Computed values

r2SCAN+rVV10 predicts that the K-Rh-Ga compound KRh₄Ga₅ [P4/nmm] has a net magnetic moment of 0.00 μB/atom.

r2SCAN+rVV10 gives Lu2Sc2C3 [I213] a net magnetic moment of 0.00 μB/atom.

r2SCAN+rVV10 gives the Na-La-Th compound Na₂La₂Th₅ [P3̄m1] a net magnetic moment of 0.00 μB/atom.

HSE06 gives Lu₂TeSIBr [P2₁/m] a net magnetic moment of 0.00 μB/atom.

r2SCAN gives Hf₄Ta₂InPbB₈ [P3m1] a net magnetic moment of 0.00 μB/atom.

r2SCAN gives the Hf-Ni-Al-Pb compound Hf₁₆Ni₃₁Al₁₆Pb [I4̄m2] a net magnetic moment of 0.00 μB/atom.

r2SCAN predicts that the iron titanium oxide FeTi₃O₇ [P1̄] has a net magnetic moment of 0.00 μB/atom.

r2SCAN predicts that the bismuth copper chloride BiCuCl₄ [I4₁/a] has a net magnetic moment of 0.00 μB/atom.

r2SCAN gives CoNi4Al3 [Cmmm] a net magnetic moment of 0.00 μB/atom.

r2SCAN+rVV10 predicts that gallium oxide [Pnma] has a net magnetic moment of 0.00 μB/atom.

r2SCAN predicts that Ag4TiGe3Te8 [R-3m] has a net magnetic moment of 0.00 μB/atom.

r2SCAN+rVV10 predicts that MoTe₅O₁₈ [Pc] has a net magnetic moment of 0.00 μB/atom.

r2SCAN+rVV10 gives the barium bismuth oxide Ba₃BiO₅ [P2₁/c] a net magnetic moment of 0.00 μB/atom.

r2SCAN+rVV10 predicts that the potassium scandium telluride K₂ScTe₂ [P3̄m1] has a net magnetic moment of 0.00 μB/atom.

PBEsol gives SrLaAlGeO6 [P4mm] a net magnetic moment of 0.00 μB/atom.

r2SCAN+rVV10 gives Cu₃Mg₃HgSbO₈ [R3̄m] a net magnetic moment of 0.00 μB/atom.

HSE06 gives barium metaniobate [Fddd] a net magnetic moment of 0.00 μB/atom.

r2SCAN gives LiRhAl2 [P-3m1] a net magnetic moment of 0.00 μB/atom.

r2SCAN+rVV10 predicts that 2H-tungsten ditelluride [P6₃/mmc] has a net magnetic moment of 0.00 μB/atom.

r2SCAN+rVV10 gives PbSn7Te8 [R3m] a net magnetic moment of 0.00 μB/atom.

r2SCAN+rVV10 gives Nb₅MoSb₄Te₁₀ [Fmm2] (remark: the magnetic order is undecided) a net magnetic moment of 0.05 μB/atom.

r2SCAN predicts that CsZr21Bi14N14 [R-3] has a net magnetic moment of 0.00 μB/atom.

r2SCAN predicts that Rb₂Sr₂GeNb₂O₁₀ [I4/mmm] has a net magnetic moment of 0.00 μB/atom.

r2SCAN gives the potassium gallium oxide KGa₃O₅ [P2₁2₁2₁] a net magnetic moment of 0.00 μB/atom.

r2SCAN+rVV10 gives the palladium tin telluride PdSn₄Te₄ [R3m] a net magnetic moment of 0.00 μB/atom.

r2SCAN predicts that the Ti-Ag-Ga-Al compound Ti₄AgGa₇Al₄ [Immm] has a net magnetic moment of 0.00 μB/atom.

LDA gives Sc₂Zr₁₇Cu₆Ga₃Si₂₅S₄ [Amm2] a net magnetic moment of 0.00 μB/atom.

LAK predicts that Sr8Zn15SiP16 [P3m1] has a net magnetic moment of 0.00 μB/atom.

r2SCAN+U gives Mg₄MnGe₃O₁₂ [R3̄] a net magnetic moment of 0.00 μB/atom.

PBEsol predicts that VCr₂C₂H [P3̄m1] has a net magnetic moment of 0.00 μB/atom.

r2SCAN gives ZnIn2Se2S2 [F-43m] a net magnetic moment of 0.00 μB/atom.

r2SCAN+rVV10 predicts that the cesium zirconium oxide Cs₄Zr₅O₁₂ [R3̄m] has a net magnetic moment of 0.00 μB/atom.